First-principles data

At the PBEsol on r2SCAN geometries level, Bi_i in amorphous Ta<sub>4</sub>N<sub>5</sub> (relaxed from the largest voids, mean over sites) (remark: the same calculation in r2SCAN missed its lab check; a learned potential made the glass; single hops understate the barrier to diffusion) shows a lowest single-hop migration barrier of 2.88 eV. According to HSE06, the Mg<sub>Ga</sub>–V<sub>N</sub> complex in gallium nitride (net spin 1 μB at charge +1 and 0 μB at charge 0) (remark: one charge is never the lowest (negative U); such values missed their lab check) has an emission linewidth at 0 K for electron capture by the +1 charge state of 0.42 eV. At the optB88-vdW//rev-vdW-DF2 level, CH<sub>2</sub>CN on η2-CuAl(001), Al/Cu termination, axes chosen so that b < c < a (remark: the same calculation in rev-vdW-DF2 missed its lab check) shows a formation energy referenced to gas-phase CH<sub>4</sub>, NH<sub>3</sub> and H<sub>2</sub> of 1.89 eV. At the HSE06 on r2SCAN geometries level, a Ga atom (bonded to 4 O; 3.03 Å from the defect) at an O vacancy (charge 0; the missing O was bonded to 1 Ga and 3 Zn; nearest metals Zn at 1.4 Å, Zn at 1.8 Å, Zn at 1.9 Å, Ga at 3.0 Å and Zn at 3.4 Å) in amorphous Ga-Zn mixed oxide with a molar Ga-to-Zn ratio of 1:5 (remark: such values missed their lab check; a learned potential made the glass; includes a lasting rearrangement of the glass) shows a nuclear quadrupole coupling constant C_Q of ⁷¹Ga of 27.2 MHz. According to HSE06, the V<sub>Al</sub>–H<sub>i</sub> complex in aluminum arsenide (in its lowest form at each charge) (remark: not checked against measurements) has a lowest principal elastic dipole moment at charge -1 and E<sub>F</sub> = E<sub>v</sub> (positive sign: defect expands the lattice) of -4.2 eV, an elastic dipole P<sub>mid</sub> (intermediate eigenvalue, positive for outward expansion of the crystal), charge -1, E<sub>F</sub> = VBM of -0.8 eV and a most positive principal value of the elastic dipole tensor for charge state -1, Fermi level pinned at the VBM (positive for an expansive defect) of 0.7 eV. According to LAK on r2SCAN geometries, an H atom (neighbours Ga at 1.56 Å (which has 3 O); nearest O at 2.75 and 2.75 Å) at an O vacancy holding two H (charge 0; as two H on metals; the missing O was bonded to 2 Ga and 1 Zn; nearest metals Ga at 2.0 Å, Zn at 2.0 Å, Ga at 2.3 Å, Ga at 3.2 Å and Ga at 3.2 Å) in amorphous Ga-Zn mixed oxide with a molar Ga-to-Zn ratio of 2:1 (remark: such values missed their lab check, which had only other elements; a learned potential made the glass) has a ²H quadrupole coupling constant C_Q of 0.080 MHz and an electric field gradient asymmetry parameter of 0.04. At the r2SCAN on HSE06 geometries level, the C<sub>O</sub>–Nb<sub>Zr</sub> complex in monoclinic zirconia (charge -2, spin 1/2, on the O site with 4 Zr at a mean 2.21 Å, about C1 symmetry, nucleus: Nb with 1 C at 2.02 Å and 6 O at 2.10 to 2.33 Å, part of the defect and with the most spin) (remark: not checked against measurements; the sign means little, as η is near 1) shows a ⁹³Nb quadrupolar coupling constant (C<sub>Q</sub>) of 94.4 MHz. At the ωB97X-D3(BJ) level, an intermediate of the gas-phase ligand exchange B(CH2CH3)(CH3)2 + Zn(C2H5)2 → B(CH2CH3)2(CH3) + Zn(C2H5)(CH3) (singlet, with both the old and the new bonds) shows an entropy relative to the separated reactants at 298 K and 1 bar of -208.5 J/(mol K), an additional inter-reactant B–Zn bond distance of 2.12 Å, a Mayer bond order of the additional B–Zn bond between the two reactants of 0.17, an additional inter-reactant H–Zn bond distance of 2.08 Å, a Mayer bond order of the additional H–Zn bond between the two reactants of 0.12 and an additional inter-reactant C–Zn bond distance of 2.32 Å. According to HSE06 on HSE06+D3(BJ) geometries, an O atom (bonded to 2 Hf at 1.96 Å with an angle of 138°; 3.0 Å from the defect's centre; 1.7 Å into the amorphous HfO2 from the interface) at an O dangling bond (backed by one Hf) with F in place of the O (charge 0; 1.5 Å into the amorphous HfO2 from the interface) in a stack of a-HfO<sub>2</sub> on monolayer WS<sub>2</sub> (remark: one small model of the interface) has a ground-state IAO charge of O of -0.74 e. At the PBEsol level, amorphous Ti45N30O25 (melt-quenched) (remark: a learned potential made the glass) shows a minimum O–O nearest-neighbour separation of 2.38 Å, a minimum O–N nearest-neighbour separation of 2.37 Å, a minimum O–Ti nearest-neighbour separation of 1.80 Å, a minimum N–N nearest-neighbour separation of 2.46 Å, a minimum N–Ti nearest-neighbour separation of 1.81 Å and a minimum Ti–Ti nearest-neighbour separation of 2.55 Å. According to ωB97M-V/SMD//B3LYP-D4, the aqueous cleavage of the Ge-H bond of Ge(GeH3)(SiH3)2-H (a cluster model of SiGe) by F⁻ (3 further explicit waters, etchant at 1 mol/L, direct path with no adduct) (remark: this method missed its lab check; ωB97M-V's barriers for Ge and SiGe are far above those from measured etch rates) has a Gibbs free energy of activation ΔG‡ at 25 °C for the greatest climb from the reactants or any previously reached minimum of 181.4 kJ/mol, a common logarithm of the transition-state theory (TST) rate per bond per second in 1 molar etchant at 25 °C of -19.0 and a dilute-limit log k at 25 °C (k = second-order Eyring rate constant per bond in M⁻¹ s⁻¹) of -19.0. At the transition-state theory on PBEsol with r2SCAN+rVV10's prefactor level, a single Na adatom on bare AlN(10-10) (remark: the same calculation in r2SCAN+rVV10 missed its lab check on barriers; only a scale, as the barrier is under 3 kT) shows a single-path hopping rate in the most favourable direction at 25 °C of 1.9e+11 s⁻¹, a single-path hopping rate in the most favourable direction at 100 °C of 3.2e+11 s⁻¹, a single-path hopping rate in the most favourable direction at 250 °C of 5.6e+11 s⁻¹ and a single-path hopping rate in the most favourable direction at 400 °C of 7.6e+11 s⁻¹. At the DD-PBE0 on HSE06 geometries level, N on O's site next to N on O's site in HfZrO4 [Pc] (polar orthorhombic phase, Hf and Zr in alternate (001) planes, charge +1, spin 1/2, on the O site with 1 Hf and 2 Zr at a mean 2.11 Å and the O site with 1 Hf and 2 Zr at a mean 2.11 Å, about C1 symmetry, nucleus: O with 2 Zr at 2.11 to 2.34 Å and 2 Hf at 2.14 to 2.16 Å, 2.53 Å from the atom with the most spin) shows an isotropic part of the ¹⁷O hyperfine tensor of -4.98 MHz, an anisotropic ¹⁷O hyperfine coupling constant b (A∥ = a + 2b) of -1.64 MHz, a ¹⁷O quadrupole coupling constant of -1.33 MHz and a N↑ − N↓ in the atom's Voronoi cell of 0.008 electrons. According to PBEsol (partly with r2SCAN force constants) + T-matrix and Boltzmann transport, a vacant Zn lattice site in zinc telluride (charge -2, no free-carrier scattering) (remark: the same calculation in r2SCAN missed its lab check on dopants that give free carriers; the defect's scattering is probably a little low; a lower structure may have been missed; this charge state may not be the stable one) has a critical defect concentration for a 10% drop in κ<sub>L</sub> at 300 K of 6.7e+18 cm⁻³ and a critical defect concentration for a 50% drop in κ<sub>L</sub> at 300 K of 8.4e+19 cm⁻³. At the RPBE level, an adsorbed In monomer at a type-B step (triangular microfacet) on Rh(111) (remark: the same calculation in r2SCAN+rVV10 missed its lab check on metal adatoms) shows an adsorption energy at the base of the step, with respect to an isolated atom (negative means binding) of -3.430 eV. At the LAK on r2SCAN geometries level, an O atom (bonded to 2 In and 2 Zn; to 2 In and 1 Zn without the defect; 3.73 Å from the defect) at an O vacancy holding one H (charge -1; as H on metal; the missing O was bonded to 2 In and 2 Zn; nearest metals In at 1.9 Å, Zn at 2.1 Å, Zn at 2.1 Å, In at 2.2 Å and Zn at 3.5 Å) in amorphous In-Zn oxide (In:Zn = 1:2) (remark: such values missed their lab check; a learned potential made the glass; it may ionize in a larger cell; metals trap two of the electrons, and in HSE06 such forms are almost never as stable as charge +1) shows a ¹⁷O quadrupole coupling C_Q (eQV_zz/h) of 2.74 MHz. According to r2SCAN molecular dynamics, the recoil ejection of WH from the surface of clean W(110) + 21.2 H/nm² (kick along the outward normal to the group WH as a whole with ligands that it shared with its neighbours, which has 10 W-W, 3 W-H and 1 H-W bonds to the surface and whose W lies 1.21 Å below the highest atom, 0.85 nm² cell at 0 K, one trajectory after a recoil of 10.95 eV) has a net potential-energy increase ΔE<sub>p</sub> after 200.99 fs of 10.06 eV and a net potential-energy increase ΔE<sub>p</sub> after 295.12 fs of 8.84 eV. At the HSE06 on r2SCAN geometries level, an extra Ni atom in amorphous SiO2 of ordinary density, built by bond switching (charge +1, mean over cells) (remark: not checked against measurements; the glass is a bond-switching model) shows an activation barrier for moving 10 Å from the ground-state site of 0.85 eV. At the PBEsol level, α-In<sub>2</sub>Se<sub>3</sub>-type AlInS<sub>3</sub> QL, atomic order S-Al-S-In-S (bottom first) (the polar form is the one with its fourfold metal below, in the reversed form with its fourfold metal above, on the polar form's lattice) (remark: not checked against measurements) shows a valence band maximum with respect to the top-surface vacuum level of -5.566 eV and a conduction band minimum relative to the top vacuum level of -3.922 eV. At the rev-vdW-DF2 level, the reaction HfH(NH2)F* → Hf(NH2)F* + H* on Hf/N-terminated HfN(100) shows a d<sub>TS</sub>(Hf-H), breaking bond of 3.40 Å, a ν‡ (magnitude of the imaginary frequency, fixed slab) of 309 cm^-1, a net Bader charge of the adsorbate at the transition state of -0.77 e and a zero-point energy correction to the forward activation energy of -0.06 eV. According to r2SCAN, interstitial H near the interface of SiO2 on GaN(1-100) (3.3 Å into the amorphous SiO2 from interface 1, bonded to 1 O at charge +1, bonded to 1 Si at charge -1) (remark: one site in one model; shallow levels aren't counted; its depth differs with its charge) has a charge state with the lowest formation energy at every Fermi level in the GaN gap of 1 e. According to harmonic transition-state theory on optB88-vdW//rev-vdW-DF2, the ligand dissociation step Ir(acac)2* → Ir(acac)* + acac* over Ir(100) (acac: acetylacetonate) (remark: the same calculation in rev-vdW-DF2 missed its lab check on barriers; the barrier may be far too high, as the path may not begin at the reactant's lowest pose) has a log10 k<sub>f</sub>(200 °C) in s⁻¹ of 4.7, a log10 k<sub>f</sub>(300 °C) in s⁻¹ of 6.1, a log10 k<sub>f</sub>(400 °C) in s⁻¹ of 7.1 and a log10 of the reverse rate constant in s⁻¹ at 300 °C, per site at unit coverages of 4.3. At the RPBE level, Co diffusion along the Σ19 (331)[1-10] symmetric tilt grain boundary in fcc Cu (remark: the same calculation in r2SCAN missed its lab check) shows an Arrhenius activation energy for diffusion along [1-10], including any point-defect formation term of 1.08 eV, an Arrhenius activation energy for diffusion along [11-6], including any point-defect formation term of 1.14 eV, a minimum activation energy over directions, referenced to bulk diffusion of -0.76 eV and an activation energy in the easiest direction minus the bulk value, plus the segregation energy of -0.76 eV. According to r2SCAN, Gd<sub>Sc</sub> in cubic scandium oxide (on the 24d site with 6 O neighbours at a mean 2.12 Å) has a Bader charge of the Gd atom in charge state 0 of 2.14 e. According to r2SCAN + transition-state theory with a kT/h prefactor, a Si dangling bond (backed by two Si and one Ge, a centre of the Pb family) near the interface of SiO<sub>2</sub> on pseudomorphic Si<sub>0.5</sub>Ge<sub>0.5</sub>(001) with the in-plane lattice constant of Si (0.9 Å into the Si0.5Ge0.5 from interface 1, total charge 0, reaction: Si-H + HF → Si-F + H2) (remark: one path at one site in one model; not checked against measurements) has a decadic logarithm of the forward rate constant in 1/s, corrected for zero-point energy, at 125 °C of -4.7 and a decadic logarithm of the forward rate constant in 1/s, corrected for zero-point energy, at 400 °C of 2.7. At the PBEsol ΔSCF on r2SCAN+rVV10 geometries level, a C atom (in C5H4N; bonded to H and 2 C; 3.7 Å above the adsorbate-free surface's top heavy atom) of reacted pyridine (split into C5H4N (on O and Pt) and H (on Pt)) on Pt(111)-(2×2) with 0.25 ML of O in fcc sites (coverage 0.94 per nm²) (remark: its lab check passed, but had no case like this; other products may be lower) shows an E<sub>B</sub>(C 1s) (E<sub>F</sub> = 0, calibrated to one experimental line) of 284.32 eV. According to G0W0@ωB97X-D3(BJ)//ωB97X-D3(BJ), gaseous Et2S (name: diethyl sulfide) has an electron binding energy of occupied level 1, numbered downward from the highest with degenerate levels taken together of 8.6 eV, an electron binding energy of occupied level 2, numbered downward from the highest with degenerate levels taken together of 10.9 eV, an electron binding energy of occupied level 3, numbered downward from the highest with degenerate levels taken together of 12.0 eV, an electron binding energy of occupied level 4, numbered downward from the highest with degenerate levels taken together of 12.9 eV, an electron binding energy of occupied level 5, numbered downward from the highest with degenerate levels taken together of 13.2 eV and an electron binding energy of occupied level 6, numbered downward from the highest with degenerate levels taken together of 13.5 eV. According to HSE06, the Ca<sub>Al</sub>–Ge<sub>Al</sub> complex in alpha-alumina (charge +2, spin 1, about C1 symmetry, nucleus: Ca with 6 O at 2.07 to 2.35 Å, part of the defect, 4.13 Å from the atom with the most spin) has a ⁴³Ca quadrupolar coupling constant C<sub>Q</sub> of 4.34 MHz, an asymmetry parameter η of 0.78, a N↑ − N↓ in the atom's Voronoi cell of 0.029 electrons, a s-orbital spin population in the atom's PAW sphere of 0.008 electrons, a p-orbital spin population in the atom's PAW sphere of 0.010 electrons and a d-projected spin magnetization within the atom's PAW sphere of 0.017 electrons. At the HSE06 level, F on O's site next to Hf on Ge's site in α-quartz GeO2 [P3121] (charge 0, spin 1/2, about C1 symmetry, nucleus: Ge with 3 O at 1.75 to 1.77 Å, with the most spin) (remark: this charge is never the stable one; the isotropic part lacks core polarization) shows a ⁷³Ge hyperfine principal value A<sub>1</sub> (ordered by increasing magnitude) of -518 MHz, a ⁷³Ge A-tensor principal component (second largest in magnitude) of -519 MHz and a ⁷³Ge A-tensor eigenvalue of largest magnitude of -576 MHz. At the r2SCAN level, an O atom (bonded to 3 In and 1 Zn; 2.62 Å from the defect) at interstitial H (charge -1; as a hydroxyl; nearest metals Zn at 2.5 Å, In at 2.5 Å, Zn at 2.5 Å, Zn at 2.6 Å and In at 2.7 Å) in amorphous InGaZnO_x (In/Ga/Zn molar ratio 2/1/3) (remark: not checked against measurements; a learned potential made the glass; it may ionize in a larger cell; metals trap two of the electrons, and in HSE06 such forms are almost never as stable as charge +1; without the cell's charged background, about 0.2 eV higher per unit of positive charge; with the core hole its sign may differ) shows an O 1s binding energy shift in the initial-state approximation, relative to the O mean in the pristine film of 0.03 eV and an O 1s binding energy shift in the initial-state approximation, relative to the same atom without the defect of -0.05 eV. At the PBEsol ΔSCF on r2SCAN+rVV10 geometries level, an N atom (in C6H18N3Sn; bonded to 2 C and Sn) of reacted Sn(NMe2)4 (split into C6H18N3Sn (on Ge) and C2H6N (on Ge)) on unpassivated germanium (100) in the p(2×2) tilted-dimer structure (coverage 0.78 per nm²) (remark: its lab check passed, but had no case like this; other products may be lower) shows an E<sub>B</sub>(N 1s) (adsorbate-free surface E<sub>vac</sub> = 0, calibrated to one experimental line) of 402.75 eV. According to r2SCAN, an O atom (neighbours Ga at 1.85 Å (which has 4 O), Ga at 1.90 Å (3 O), In at 2.14 Å (6 O); 2.48 Å from the defect) at an O vacancy with one H 2.3 Å away (charge 0; as H on metal; the missing O was bonded to 1 In and 2 Ga; the metals nearest to the vacant site are Ga at 1.7 Å, Ga at 2.0 Å, In at 2.2 Å, Zn at 3.1 Å and Ga at 3.2 Å) in amorphous In-Ga-Zn oxide (In:Ga:Zn = 1:4:1) (remark: a learned potential made the glass; this form is never the stable one in HSE06) has a s-orbital spin population in the atom's PAW sphere of 0.003 electrons and a p-orbital spin population in the atom's PAW sphere of 0.038 electrons.